When WRb2OCl5 [I4mm, No. 107] (-0.75% uniaxial strain along [001]) is calculated with PET-OMat-S (machine-learned potential), the lowest Γ-point phonon frequency excluding acoustic modes (imaginary reported as negative) is -33.32 1/cm.
When B3N2As [P3m1, No. 156] (at 4 GPa) is calculated with r2SCAN, the lattice parameter a is 2.831 angstrom, the lattice parameter c is 7.063 angstrom, the density is 4.587 g/cc, the mean NN distance is 1.627 angstrom, the minimum first-shell distance around As is 1.884 angstrom and the maximum first-shell bond length around arsenic is 2.054 angstrom.
We ran PET-MAD-S 1.6 (machine-learned potential) on CaRb2Cl4 [I4/mmm, No. 139] and found that its second-order elastic constant C44 is 6.91 GPa, its Poisson's ratio from the Hill-averaged bulk and shear moduli is 0.284, its longitudinal sound speed in the polycrystalline material is 3.679 km s⁻¹, its speed of sound (shear waves, polycrystal) is 2.021 km s⁻¹ and its Debye temperature from elastic wave velocities is 208.1 K.
We ran r2SCAN on Ba2B2S5 [P1, No. 1] (remark: doubtful) and found that its me* is 2.00 m_e.
We ran HSE06 on ZnAu3Sc2 [P-3m1, No. 164] (remark: without LO-TO splitting) and found that its top zone-centre optical mode is 233 1/cm.
We ran HSE06 on Pb2PtRhTi2 [P-6m2, No. 187] and found that its incompressibility is 142 GPa.
When Si3C [C2/m, No. 12] (+1.5% biaxial strain in the (001) plane, other dimensions held) is calculated with GFN1-xTB (tight binding), the N(E) within ~0.2 eV of EF is 0.310 states/eV per atom, the energy relative to the unstrained structure is 5.491 meV per atom and the average in-plane stress (tensile positive) is 3.538 GPa.
We ran PBEsol on ordered CaS0.5Se0.5 [R-3m, No. 166] (+1.5% uniaxial strain along [0001]) and found that its cell volume per atom is 23.9 Å³ per atom.